Relaxed structures from a DFT study of N on As's site in Al4Sb3As (P-43m)

They can include metastable forms and reference structures, such as a clean host or a free molecule. Learned potentials proposed many of the starting structures, and made any amorphous part.

A periodic cell (Al24As5NSb18, charge -2), relaxed in HSE06:
48
Lattice="-6.0351 -6.0351 6.0351 -6.0351 6.0351 6.0351 -6.0351 0 -12.0703" pbc="T T T"
Sb -8.951 -0.051 -9.148
Al -10.574 -1.453 -7.527
Al -7.52 1.501 -7.523
Sb -9.125 3.109 -6.096
Sb -9.137 -3.092 -6.005
As -6.045 0.02 -6.044
Al -10.944 -4.849 -4.906
Al -13.2 4.848 -4.889
Al -7.517 -1.475 -4.619
Al -4.547 1.436 -4.551
Al -10.615 1.496 -4.598
Sb -12.029 -3.089 -3.116
Sb -12.11 3.107 -3.101
Sb -6.024 -2.996 -3.023
Sb -9.053 0.012 -3.029
Sb -2.905 0.071 -2.916
Al -10.635 -1.484 -1.501
Al -13.553 1.504 -1.51
Al -10.622 4.618 -1.496
Al -4.543 -1.429 -1.448
Al -7.471 1.452 -1.442
Sb -9.046 -3.016 -0.008
As -12.077 0.016 -0.048
As -6.013 0.013 0.031
Sb -9.047 3.056 -0.008
Al -13.547 -1.427 1.429
Al -10.624 1.453 1.426
Al -7.455 -1.484 1.485
Al -4.537 1.5 1.492
Al -7.466 4.617 1.475
Sb -15.187 0.074 2.895
Sb -12.07 -2.998 3.006
Sb -9.038 0.013 3.01
Sb -6.055 -3.093 3.096
Sb -5.98 3.104 3.076
Al -13.546 1.437 4.533
Al -10.569 -1.479 4.599
Al -7.473 1.497 4.577
Al -7.151 -4.85 4.886
Al -4.888 4.845 4.866
Sb -8.953 -3.093 5.985
As -12.043 0.014 6.022
As -6.026 0.02 6.024
N -6.031 6.017 6.026
Sb -8.961 3.111 6.077
Al -7.51 -1.452 7.504
Al -10.57 1.495 7.499
Sb -9.134 -0.048 9.125

A periodic cell (Al24As5NSb18, charge +2, net moment 2 μB), relaxed in HSE06:
48
Lattice="-6.0351 -6.0351 6.0351 -6.0351 6.0351 6.0351 -6.0351 0 -12.0703" pbc="T T T"
Al -7.194 -1.133 -10.905
Sb -8.955 -0.026 -9.123
Al -7.514 1.507 -7.474
Sb -9.165 3.131 -6.071
Sb -9.14 -3.139 -6.032
As -6.073 0.015 -6.014
Al -10.904 -4.859 -4.882
Al -7.525 -1.483 -4.595
Al -10.632 1.459 -4.605
Al -4.564 1.42 -4.524
Sb -12.056 -3.136 -3.136
Sb -12.084 3.139 -3.144
Sb -9.061 0.006 -3.03
Sb -6.048 3.012 -3.014
Sb -2.924 0.013 -2.885
Al -10.609 -1.516 -1.513
Al -13.512 1.502 -1.535
Al -10.648 4.637 -1.459
Al -4.617 -1.423 -1.404
Al -7.493 1.44 -1.42
As -12.05 0.005 -0.099
Sb -9.05 -3.084 -0.005
Sb -9.054 3.063 -0.004
As -6.051 0.005 0.089
Al -13.482 -1.424 1.394
Al -10.611 1.44 1.412
Al -7.49 -1.513 1.505
Al -4.589 1.503 1.528
Al -7.452 4.634 1.451
Sb -15.178 0.013 2.874
Sb -9.046 0.006 3.02
Sb -12.055 3.014 3.004
Sb -6.046 -3.141 3.124
Sb -6.017 3.136 3.132
Al -13.535 1.42 4.514
Al -10.574 -1.487 4.586
Al -4.562 -1.451 4.56
Al -7.469 1.458 4.593
Al -7.199 -4.86 4.874
N -6.033 -6.024 6.03
Sb -8.966 -3.139 6.023
As -12.029 0.011 6.001
As -6.033 -0.005 6.029
Sb -8.933 3.133 6.06
Al -7.504 -1.452 7.5
Al -10.588 1.504 7.461
Sb -9.146 -0.024 9.111
Al -10.903 -1.137 10.894

A periodic cell (Al24As5NSb18, charge +4, net moment 2 μB), relaxed in HSE06:
48
Lattice="-6.0351 -6.0351 6.0351 -6.0351 6.0351 6.0351 -6.0351 0 -12.0703" pbc="T T T"
Sb -8.977 -0.019 -9.122
Al -7.519 1.509 -7.456
Sb -9.176 3.139 -6.06
Sb -9.149 -3.167 -6.048
As -6.11 0.009 -5.999
Al -10.922 -4.865 -4.901
Al -7.555 -1.484 -4.588
Al -13.516 -1.437 -4.578
Al -10.636 1.45 -4.606
Al -4.59 1.399 -4.532
Sb -12.086 3.153 -3.166
Sb -12.064 -3.16 -3.135
Sb -9.078 0.006 -3.032
Sb -6.038 3.003 -2.998
Sb -2.906 -0.006 -2.872
Al -10.597 -1.523 -1.513
Al -13.474 1.493 -1.508
Al -4.669 -1.406 -1.386
Al -7.52 1.448 -1.435
Al -10.682 4.661 -1.421
Al -16.93 -1.106 -1.165
As -12.009 0.006 -0.096
Sb -9.053 -3.125 -0.004
Sb -9.051 3.09 -0.005
As -6.089 0.013 0.086
Al -1.165 -1.099 1.155
Al -13.434 -1.411 1.38
Al -10.58 1.446 1.426
Al -7.417 4.658 1.421
Al -7.504 -1.517 1.502
Al -4.62 1.497 1.504
Sb -15.197 -0.012 2.851
Sb -9.025 0.01 3.026
Sb -12.063 3.002 2.986
Sb -6.042 -3.166 3.118
Sb -6.01 3.15 3.148
Al -13.518 1.395 4.53
Al -10.546 -1.485 4.575
Al -4.584 -1.44 4.572
Al -7.46 1.452 4.597
Al -7.184 -4.864 4.898
N -6.033 -6.015 6.03
Sb -8.958 -3.157 6.035
As -11.993 0.004 5.986
As -6.031 0 6.029
Sb -8.925 3.147 6.048
Al -10.585 1.506 7.444
Sb -9.128 -0.015 9.102

A periodic cell (Al24As5NSb18, charge +3, net moment 3 μB), relaxed in HSE06:
48
Lattice="-6.0351 -6.0351 6.0351 -6.0351 6.0351 6.0351 -6.0351 0 -12.0703" pbc="T T T"
Sb -8.977 -0.018 -9.121
Al -7.52 1.502 -7.463
Sb -9.169 3.14 -6.059
Sb -9.14 -3.151 -6.041
As -6.105 0.005 -5.999
Al -10.913 -4.857 -4.893
Al -13.52 -1.452 -4.577
Al -7.553 -1.493 -4.584
Al -10.632 1.453 -4.599
Al -4.59 1.405 -4.541
Sb -12.083 3.154 -3.158
Sb -12.061 -3.149 -3.127
Sb -9.069 0.006 -3.025
Sb -6.041 3.01 -3.005
Sb -2.913 -0.003 -2.882
Al -10.601 -1.524 -1.515
Al -13.489 1.494 -1.515
Al -4.656 -1.415 -1.388
Al -7.508 1.447 -1.428
Al -10.678 4.647 -1.426
Al -16.93 -1.116 -1.168
As -12.019 0.009 -0.098
Sb -9.054 -3.107 -0.005
Sb -9.049 3.089 -0.004
As -6.081 0.011 0.086
Al -1.165 -1.114 1.158
Al -13.443 -1.415 1.384
Al -10.592 1.447 1.418
Al -7.421 4.649 1.424
Al -7.502 -1.522 1.503
Al -4.61 1.493 1.512
Sb -15.193 -0.011 2.863
Sb -9.032 0.01 3.017
Sb -12.06 3.01 2.992
Sb -6.046 -3.151 3.11
Sb -6.014 3.152 3.142
Al -13.517 1.404 4.537
Al -10.549 -1.49 4.572
Al -4.578 -1.457 4.569
Al -7.466 1.455 4.592
Al -7.191 -4.855 4.889
N -6.033 -6.017 6.03
Sb -8.968 -3.148 6.031
As -11.997 0.005 5.987
As -6.03 0 6.028
Sb -8.932 3.146 6.047
Al -10.583 1.503 7.452
Sb -9.127 -0.012 9.101

A periodic cell (Al24As5NSb18, charge +1, net moment 1 μB), relaxed in DD-RSH-CAM with forces of up to 0.20 eV/Å left:
48
Lattice="-6.0351 -6.0351 6.0351 -6.0351 6.0351 6.0351 -6.0351 0 -12.0703" pbc="T T T"
Al -7.199 -1.135 -10.904
Sb -8.962 -0.017 -9.134
Al -10.583 -1.455 -7.519
Al -7.52 1.504 -7.48
Sb -9.165 3.112 -6.066
Sb -9.138 -3.117 -6.036
As -6.068 0.009 -6.012
Al -10.895 -4.852 -4.88
Al -7.529 -1.493 -4.587
Al -10.628 1.451 -4.6
Al -4.552 1.433 -4.525
Sb -12.06 -3.127 -3.127
Sb -12.085 3.125 -3.142
Sb -9.058 0.001 -3.027
Sb -6.048 3.013 -3.022
Sb -2.914 0.021 -2.911
Al -10.614 -1.507 -1.508
Al -13.531 1.511 -1.531
Al -10.638 4.627 -1.465
Al -4.583 -1.421 -1.424
Al -7.484 1.436 -1.427
As -12.071 0.002 -0.086
Sb -9.051 -3.052 -0.005
Sb -9.055 3.039 -0.006
As -6.029 0.006 0.078
Al -13.523 -1.428 1.414
Al -10.618 1.434 1.419
Al -7.486 -1.506 1.499
Al -4.566 1.515 1.522
Al -7.464 4.622 1.455
Sb -15.185 0.022 2.898
Sb -9.045 0.001 3.02
Sb -12.053 3.013 3.015
Sb -6.041 -3.131 3.118
Sb -6.018 3.126 3.124
Al -13.553 1.432 4.516
Al -10.571 -1.497 4.578
Al -7.466 1.451 4.589
Al -7.208 -4.853 4.872
N -6.032 -6.016 6.029
Sb -8.961 -3.114 6.026
As -12.036 0.005 5.997
As -6.033 -0.017 6.033
Sb -8.933 3.115 6.057
Al -7.522 -1.458 7.511
Al -10.586 1.499 7.467
Sb -9.14 -0.016 9.12
Al -10.898 -1.142 10.893

A periodic cell (Al24As5NSb18), relaxed in DD-RSH-CAM with forces of up to 0.14 eV/Å left:
48
Lattice="-6.0351 -6.0351 6.0351 -6.0351 6.0351 6.0351 -6.0351 0 -12.0703" pbc="T T T"
Sb -8.955 -0.015 -9.129
Al -7.529 1.506 -7.489
Sb -9.15 3.12 -6.061
Sb -9.144 -3.112 -6.035
As -6.067 0.01 -6.015
Al -10.893 -4.857 -4.873
Al -7.533 -1.498 -4.593
Al -10.62 1.468 -4.593
Al -4.555 1.433 -4.53
Sb -12.059 -3.119 -3.125
Sb -12.082 3.132 -3.13
Sb -9.051 0.004 -3.023
Sb -6.045 3.018 -3.017
Sb -2.921 0.014 -2.916
Al -10.617 -1.508 -1.512
Al -13.541 1.512 -1.538
Al -10.633 4.61 -1.468
Al -4.575 -1.441 -1.432
Al -7.477 1.435 -1.419
As -12.078 0.003 -0.085
Sb -9.051 -3.047 -0.006
Sb -9.053 3.045 -0.007
As -6.023 0.002 0.077
Al -1.17 -1.158 1.167
Al -13.528 -1.439 1.422
Al -10.624 1.437 1.41
Al -7.485 -1.511 1.502
Al -4.562 1.513 1.53
Al -7.469 4.609 1.454
Sb -15.178 0.019 2.907
Sb -9.05 0.004 3.01
Sb -12.059 3.018 3.006
Sb -6.041 -3.121 3.116
Sb -6.024 3.133 3.119
Al -4.546 -1.461 4.544
Al -13.544 1.433 4.523
Al -10.568 -1.498 4.581
Al -7.481 1.467 4.584
Al -7.208 -4.858 4.865
N -6.032 -6.025 6.031
Sb -8.96 -3.111 6.026
As -12.033 0.009 6.005
As -6.034 -0.003 6.031
Sb -8.946 3.126 6.05
Al -7.521 -1.461 7.517
Al -10.571 1.509 7.476
Sb -9.147 -0.012 9.116
Al -10.894 -1.16 10.893

A periodic cell (Al24As5NSb18, charge -1, net moment 1 μB), relaxed in DD-RSH-CAM with forces of up to 0.22 eV/Å left:
48
Lattice="-6.0351 -6.0351 6.0351 -6.0351 6.0351 6.0351 -6.0351 0 -12.0703" pbc="T T T"
Sb -8.961 -0.051 -9.136
Al -10.586 -1.467 -7.517
Al -7.541 1.501 -7.501
Sb -9.155 3.118 -6.083
Sb -9.153 -3.114 -6.003
As -6.071 0.011 -6.029
Al -10.927 -4.864 -4.88
Al -13.233 4.86 -4.869
Al -7.534 -1.491 -4.601
Al -10.628 1.481 -4.593
Al -4.566 1.424 -4.535
Sb -12.047 -3.116 -3.118
Sb -12.111 3.122 -3.115
Sb -6.032 -3.012 -3.019
Sb -9.063 0.004 -3.019
Sb -6.049 3.023 -3.018
Sb -2.92 0.045 -2.911
Al -10.634 -1.506 -1.5
Al -13.561 1.506 -1.524
Al -10.636 4.61 -1.475
Al -4.565 -1.438 -1.433
Al -7.48 1.435 -1.419
As -12.091 0.003 -0.068
Sb -9.058 -3.044 -0.001
N -0.005 0 -0.002
Sb -9.059 3.045 0
As -6.024 0.001 0.066
Al -13.548 -1.438 1.429
Al -10.636 1.435 1.42
Al -7.478 -1.507 1.501
Al -4.555 1.505 1.52
Al -7.474 4.61 1.472
Sb -15.192 0.046 2.906
Sb -9.052 0.003 3.017
Sb -6.064 -3.118 3.118
Sb -6.004 3.118 3.107
Al -13.549 1.425 4.535
Al -10.576 -1.497 4.599
Al -7.484 1.48 4.589
Al -7.187 -4.868 4.882
Al -4.893 4.87 4.875
Sb -8.957 -3.115 6.003
As -12.041 0.006 6.023
As -6.038 0.003 6.032
Sb -8.958 3.12 6.08
Al -7.522 -1.465 7.513
Al -10.575 1.499 7.499
Sb -9.151 -0.049 9.129

A periodic cell (Al24As5NSb18, charge -2), relaxed in DD-RSH-CAM with forces of up to 0.15 eV/Å left:
48
Lattice="-6.0351 -6.0351 6.0351 -6.0351 6.0351 6.0351 -6.0351 0 -12.0703" pbc="T T T"
Sb -8.949 -0.055 -9.149
Al -10.574 -1.452 -7.526
Al -7.52 1.5 -7.523
Sb -9.126 3.111 -6.1
Sb -9.139 -3.094 -6.002
As -6.046 0.02 -6.046
Al -10.947 -4.853 -4.909
Al -13.197 4.853 -4.892
Al -7.517 -1.475 -4.621
Al -4.548 1.435 -4.552
Al -10.616 1.497 -4.599
Sb -12.027 -3.092 -3.119
Sb -12.114 3.109 -3.103
Sb -6.024 -2.995 -3.023
Sb -9.053 0.012 -3.03
Sb -2.904 0.075 -2.915
Al -10.636 -1.484 -1.501
Al -13.554 1.504 -1.511
Al -10.622 4.619 -1.497
Al -4.542 -1.428 -1.447
Al -7.47 1.451 -1.44
As -12.078 0.016 -0.05
Sb -9.046 -3.017 -0.008
As -6.012 0.013 0.032
Sb -9.047 3.057 -0.008
Al -13.547 -1.426 1.428
Al -10.625 1.452 1.425
Al -7.453 -1.484 1.486
Al -4.536 1.499 1.492
Al -7.466 4.618 1.476
Sb -15.188 0.078 2.893
Sb -12.07 -2.997 3.006
Sb -9.038 0.014 3.011
Sb -6.057 -3.096 3.099
Sb -5.977 3.106 3.078
Al -13.545 1.435 4.534
Al -10.569 -1.479 4.601
Al -7.472 1.498 4.578
Al -7.149 -4.854 4.889
Al -4.891 4.85 4.869
Sb -8.951 -3.095 5.983
As -12.042 0.014 6.024
As -6.026 0.02 6.024
N -6.031 6.017 6.026
Sb -8.96 3.113 6.081
Al -7.509 -1.451 7.503
Al -10.57 1.495 7.5
Sb -9.136 -0.052 9.126

A periodic cell (Al24As5NSb18, charge +2, net moment 2 μB), relaxed in DD-RSH-CAM with forces of up to 0.16 eV/Å left:
48
Lattice="-6.0351 -6.0351 6.0351 -6.0351 6.0351 6.0351 -6.0351 0 -12.0703" pbc="T T T"
Al -7.193 -1.127 -10.909
Sb -8.957 -0.02 -9.122
Al -7.51 1.501 -7.477
Sb -9.162 3.128 -6.067
Sb -9.138 -3.141 -6.042
As -6.07 0.014 -6.012
Al -10.908 -4.862 -4.887
Al -7.525 -1.482 -4.595
Al -10.633 1.456 -4.605
Al -4.564 1.423 -4.526
Sb -12.059 -3.135 -3.135
Sb -12.084 3.138 -3.147
Sb -9.06 0.007 -3.033
Sb -6.047 3.011 -3.014
Sb -2.925 0.009 -2.884
Al -10.607 -1.513 -1.516
Al -13.506 1.496 -1.534
Al -10.649 4.637 -1.459
Al -4.624 -1.42 -1.403
Al -7.495 1.442 -1.423
As -12.042 0.006 -0.096
Sb -9.05 -3.08 -0.006
Sb -9.054 3.062 -0.006
As -6.056 0.007 0.087
Al -13.476 -1.42 1.394
Al -10.607 1.442 1.416
Al -7.492 -1.511 1.506
Al -4.593 1.498 1.528
Al -7.453 4.632 1.451
Sb -15.177 0.011 2.872
Sb -9.045 0.005 3.023
Sb -12.055 3.013 3.005
Sb -6.042 -3.141 3.125
Sb -6.019 3.133 3.135
Al -13.536 1.423 4.517
Al -10.575 -1.485 4.586
Al -4.564 -1.447 4.558
Al -7.469 1.455 4.592
Al -7.196 -4.864 4.879
N -6.033 -6.024 6.029
Sb -8.967 -3.139 6.031
As -12.033 0.009 5.999
As -6.034 -0.005 6.029
Sb -8.936 3.129 6.058
Al -7.503 -1.447 7.503
Al -10.593 1.497 7.463
Sb -9.142 -0.017 9.112
Al -10.905 -1.133 10.896

A periodic cell (Al24As5NSb18, charge +4, net moment 2 μB), relaxed in DD-RSH-CAM with forces of up to 0.13 eV/Å left:
48
Lattice="-6.0351 -6.0351 6.0351 -6.0351 6.0351 6.0351 -6.0351 0 -12.0703" pbc="T T T"
Sb -8.975 -0.021 -9.125
Al -7.519 1.508 -7.455
Sb -9.177 3.14 -6.062
Sb -9.151 -3.169 -6.047
As -6.109 0.009 -5.999
Al -10.925 -4.869 -4.904
Al -7.554 -1.484 -4.59
Al -13.516 -1.435 -4.578
Al -10.638 1.45 -4.607
Al -4.59 1.397 -4.531
Sb -12.088 3.155 -3.168
Sb -12.062 -3.162 -3.137
Sb -9.078 0.006 -3.033
Sb -6.039 3.004 -2.998
Sb -2.905 -0.004 -2.871
Al -10.598 -1.523 -1.513
Al -13.473 1.492 -1.507
Al -4.667 -1.405 -1.386
Al -7.519 1.446 -1.433
Al -10.683 4.664 -1.422
Al -16.934 -1.103 -1.161
As -12.009 0.006 -0.097
Sb -9.053 -3.126 -0.004
Sb -9.051 3.09 -0.005
As -6.089 0.011 0.086
Al -1.162 -1.095 1.151
Al -13.435 -1.408 1.38
Al -10.582 1.445 1.424
Al -7.416 4.661 1.421
Al -7.503 -1.518 1.502
Al -4.621 1.496 1.504
Sb -15.198 -0.009 2.851
Sb -9.025 0.01 3.026
Sb -12.062 3.002 2.986
Sb -6.043 -3.168 3.12
Sb -6.008 3.151 3.15
Al -13.519 1.394 4.528
Al -10.546 -1.484 4.578
Al -4.583 -1.439 4.572
Al -7.459 1.452 4.599
Al -7.181 -4.868 4.901
N -6.033 -6.014 6.03
Sb -8.956 -3.159 6.034
As -11.993 0.005 5.985
As -6.031 0 6.029
Sb -8.924 3.148 6.05
Al -10.585 1.505 7.442
Sb -9.13 -0.016 9.105

A periodic cell (Al24As5NSb18, charge +3, net moment 3 μB), relaxed in DD-RSH-CAM with forces of up to 0.18 eV/Å left:
48
Lattice="-6.0351 -6.0351 6.0351 -6.0351 6.0351 6.0351 -6.0351 0 -12.0703" pbc="T T T"
Sb -8.974 -0.02 -9.123
Al -7.52 1.502 -7.462
Sb -9.169 3.141 -6.061
Sb -9.142 -3.153 -6.04
As -6.105 0.006 -5.998
Al -10.916 -4.861 -4.897
Al -13.521 -1.45 -4.577
Al -7.553 -1.493 -4.586
Al -10.632 1.454 -4.601
Al -4.59 1.403 -4.54
Sb -12.084 3.156 -3.16
Sb -12.06 -3.151 -3.129
Sb -9.069 0.006 -3.026
Sb -6.041 3.011 -3.005
Sb -2.912 -0.001 -2.881
Al -10.602 -1.525 -1.514
Al -13.489 1.494 -1.515
Al -4.654 -1.414 -1.388
Al -7.507 1.445 -1.426
Al -10.678 4.65 -1.427
Al -16.934 -1.114 -1.164
As -12.02 0.009 -0.099
Sb -9.054 -3.107 -0.005
Sb -9.049 3.089 -0.004
As -6.08 0.01 0.087
Al -1.161 -1.111 1.154
Al -13.445 -1.414 1.383
Al -10.594 1.446 1.416
Al -7.42 4.652 1.425
Al -7.501 -1.523 1.503
Al -4.61 1.492 1.512
Sb -15.194 -0.008 2.862
Sb -9.032 0.011 3.017
Sb -12.06 3.01 2.992
Sb -6.047 -3.153 3.113
Sb -6.012 3.154 3.143
Al -13.517 1.403 4.535
Al -10.549 -1.49 4.574
Al -4.578 -1.456 4.57
Al -7.465 1.456 4.594
Al -7.188 -4.86 4.892
N -6.033 -6.017 6.03
Sb -8.966 -3.149 6.03
As -11.998 0.006 5.986
As -6.03 0 6.028
Sb -8.931 3.148 6.049
Al -10.583 1.503 7.451
Sb -9.13 -0.014 9.104
